DFT results

Compound; Case; Method; Band gap of the paramagnetic state from DMFT [eV]; Largest PM-state long-lived site magnetic moment along one axis calculated with DMFT [μ_B]; Largest single-axis instantaneous local moment from dynamical mean-field theory [μ_B]
HT-LiCoO₂; double counting: following, kelvin: 600; r2SCAN+DMFT at 600 K, paramagnetic; 3.2; 0.00; 0.91